Calculated properties

## TaHfSe4 (P-6m2), substitutional arsenic impurity at the selenium site (next to 3 Hf), 1 in every 16 substituted
PBE+D3(BJ) results
lattice constant a: 3.521 Å
lattice constant c: 12.59 Å
mean distance from the doped site to its 3 nearest neighbours: 2.670 Å
change in volume per atom: -0.857 %

## SiO2 (P6322), neutral Si vacancy, 36-atom cell
PBE results
mean outward shift of the defect site's first shell of neighbours: -0.004 Å
largest shift of a host atom: 0.225 Å

## zincblende indium(III) phosphide, (110) facet, 12.6 Å thick layer
PBE results
surface energy: 0.58 J/m²
observed: surface energy = 0.86 J/m² (single crystal, (110) face, indentation bend fracture)

## CaTa2O6 (P42/mnm), (100) surface, 4.9 Å film
PBE results
electron affinity: 4.31 eV

## GeSi3O8 (Cmmm), substitutional antimony impurity at the silicon site (site 1 of 2), 1 in every 6 substituted
PBEsol results
theoretical widest gap near the Fermi level: 1.692 eV
theoretical gap between filled and empty levels: 0.000 eV

## Hf3ZrO8 (I-42m)
HSE06@PBE results
theoretical band gap: 6.43 eV

## Mg5AlIn (C2/m)
PET-MAD-S 1.6 (machine-learned potential) results
volume: 22.0 Å³ per atom

## NaNbO3 (R3c), (11-20) surface, 10.8 Å film
LDA results
mean distance to the nearest neighbour: 1.954 Å
distance between the film's outermost nuclei: 10.09 Å
shortest distance between two atoms: 1.779 Å